Calculated properties

rev-vdW-DF2 predicts that the conversion of surface-bound CH3CH2I to surface-bound C2H5 and one I adatom on Ir(111) with acac preadsorbed at an areal density of 3.1 nm⁻² (1.61 nm² cell, acac: acetylacetonate) (remark: the layer has a lower arrangement that the search missed; the layer rearranges into a higher form than its reference, and a lower one may exist; the search may have missed a lower arrangement of the layer; further bonds break past the saddle) has a C-I distance in the transition state (breaking bond) of 2.57 Å, a magnitude of the transition state's imaginary frequency (rigid slab) of 70 cm-1, a net Bader charge on the adsorbate in the transition state of 0.07 e and a zero-point correction to the forward barrier of -0.10 eV.